Calculated properties

Compound, Symmetry, Theory, Result
PuMnRbBr6, "P-31c, no. 163", r2SCAN+U, "sizes of spin moments (with spin-orbit coupling, Mn) 4.58 μB; sizes of spin moments (with spin-orbit coupling, Pu) 4.64 μB"
ZnMgSrBa, "P4mm, no. 99", r2SCAN, quadrupole coupling size (Sr) 7.95 MHz; highest NQR line (Sr) 1.32 MHz; field gradient Vzz (Mg) -0.10 ×10²¹ V/m²; field gradient's asymmetry (Mg) 0.00; quadrupole coupling size (Mg) 0.481 MHz; highest NQR line (Mg) 0.144 MHz
9M-IrBaO3, -, r2SCAN, absorption of a small sphere in water (400 to 700 nm) 8.1 μm²/μm³; absorption of a small sphere in water (700 to 1350 nm) 7.3 μm²/μm³
NbKOCl4, "C2, no. 5", r2SCAN+rVV10, bulk over shear modulus 1.37; longitudinal sound speed 3.67 km/s; transverse sound speed 2.23 km/s; mean sound speed 2.47 km/s; Debye temperature 256 K; minimum lattice thermal conductivity 0.55 W/(m K)